{"formula": "InAl2As3", "sg": "#44", "case": "-1.2% (001) biaxial strain", "xc": "GFN1-xTB (tight binding)", "E_strain [meV/atom]": 1.285, "⟨σ_∥⟩ (tension positive) [GPa]": -0.778}
{"formula": "LaAgCdSb2", "sg": "#156", "xc": "PET-OMAD-S (machine-learned potential)", "lowest zone-center optical phonon frequency (negative if imaginary) [cm^-1]": 41.94}
{"formula": "ZrSi4C5", "sg": "I-4", "xc": "vdW-DF3-opt1", "ΔE_f [eV atom⁻¹]": -0.1}
{"formula": "Ga5P2As2Sb", "sg": "I-4m2", "xc": "GFN1-xTB (tight binding)", "incompressibility [GPa]": 61}